| compound | symmetry | case | method | remark | result |
|---|---|---|---|---|---|
| Cs₂O₈IBr | No. 119 | - | WC | doubtful: it includes the strain energy of another functional's geometry | E_mix (ref. CsO₄Br and CsO₄I, both I41/amd) 1.832 meV/atom |
| InAlO3 | R3 | neutral Al vacancy (site 1 of 2), 40-atom cell | DFT-r2SCAN | - | average outward displacement of the defect's nearest neighbors 0.154 Å; maximum change in position of a host atom 0.288 Å |
| Mg₆PtAg₂ | No. 164 | - | WC | doubtful: it includes the strain energy of another functional's geometry | enthalpy of formation -0.31 eV per atom |
| Ca₄Ni | No. 166 | cobalt substituting for nickel (Co_Ni), 1/7 substitution | DFT-PBEsol | - | electronic DOS in a window of about ±0.4 eV centered on the Fermi energy 0.741 states/eV per atom |
| titanite-type CaGe₂O₅ | No. 15 | cobalt substituting for germanium (Co_Ge) (6-fold site), 1/8 substitution | r2SCAN+rVV10 | - | net spin magnetic moment per cell 5 Bohr magnetons; largest atomic spin magnetic moment 3.253 Bohr magnetons |
| cubic ZrV₂O₇ | No. 205 | tungsten substituting for zirconium (W_Zr), 1/4 substitution | DFT (LDA) | doubtful: it includes the strain energy of another functional's geometry | energy of substitution 3.94 eV |
| CsCl-type RuSi | Pm-3m | Mn substituting for Ru, 1 in 16 | r2SCAN+rVV10 | - | energy of substitution 0.68 eV |
| TaMoO₄ | No. 109 | (100) facet, 3.4 Å slab | DFT-PBEsol | - | calculated bandgap 0.00 eV |
| HfZr3Se8 | P1 | - | DFT-HSE06 | - | calculated bandgap 1.33 eV |
| W₂MoSi₅C₈ | No. 160 | - | DFT-r2SCAN | - | enthalpy of formation 0.09 eV per atom |
| RuIr8 | I4/mmm | (110) surface, 5.7 Å film | HISS | - | electron work function 5.41 eV |
| YScZn₆ | No. 123 | silver substituting for zinc (Ag_Zn) (next to 2 Sc, 2 Y and 10 Zn), 1/24 substitution | DFT-PBEsol | - | electronic DOS in a window of about ±0.4 eV centered on the Fermi energy 0.284 states/eV per atom |